{"formula": "SnSi3", "sg": "Cm", "xc": "PBEsol", "transverse speed of sound in a polycrystal [km/s]": 3.255, "elastic Debye temperature [K]": 367.6}
{"formula": "Ni2SnSb(11-20) surface", "sg": "P-6m2, no. 187", "case": "5.9-Å-thick slab", "xc": "r²SCAN", "mean distance to the nearest neighbour [Å]": 2.504, "distance between the film's outermost nuclei [Å]": 3.989, "shortest distance between two atoms [Å]": 2.454}
{"formula": "rutile-type NiF2", "case": "Cl-on-F substitution (ClF), site fraction 1/16", "xc": "PBEsol+DMFT", "largest lasting moment of a d shell in the paramagnet [μB]": 1.941, "largest instantaneous moment of a d shell [μB]": 1.956}
{"formula": "Sc4N2O3", "sg": "C2/m, no. 12", "xc": "r²SCAN", "formation energy [eV/atom]": -2.93}
{"formula": "NbS", "sg": "P-3m1, no. 164", "case": "Au-on-Nb substitution (AuNb), site fraction 1/18", "xc": "PBEsol", "substitution energy [eV]": 3.09}
{"formula": "Ti2CoNi2Si4", "sg": "P3m1, no. 156", "xc": "BEEF-vdW", "density of states within about 0.2 eV of the Fermi level [states/eV per atom]": 0.325}
{"formula": "In2Ga2AlAs5(100) surface", "sg": "I-4m2, no. 119", "case": "4.1-Å-thick slab", "xc": "HSE12s+SOC", "electron affinity [eV]": 3.56}
{"formula": "B5N4P", "sg": "I-4m2, no. 119", "xc": "r²SCAN", "volume [Å³/atom]": 6.9}